{"formula": "Si3N4", "sg": "#159", "case": "α-Si3N4-type structure, in tension along [2-1-10], other stresses relaxed", "xc": "GGA-PBEsol", "remark": "not checked against measurements", "engineering tensile strain at the peak stress [%]": 17.5}
{"formula": "InP", "sg": "P63mc", "case": "wurtzite structure, in tension along [0001], other stresses relaxed", "xc": "RPBE", "remark": "not checked against measurements", "engineering tensile strain at the peak stress [%]": 15}
{"formula": "Al3Sc", "sg": "#221", "case": "L12 structure, in tension along [211], other stresses relaxed", "xc": "RPBE", "remark": "not checked against measurements; in r2SCAN an instability sets in before the peak", "engineering tensile strain at the peak stress [%]": 22.5}
{"formula": "Mo3Si", "sg": "#223", "case": "Cr3Si-type structure, in tension along [111], other stresses relaxed", "xc": "r²SCAN", "remark": "not checked against measurements", "engineering tensile strain at the peak stress [%]": 20}
{"formula": "TiAl3", "sg": "#139", "case": "D022 structure, in tension along [100], other stresses relaxed", "xc": "RPBE", "remark": "not checked against measurements", "engineering tensile strain at the peak stress [%]": 12.8}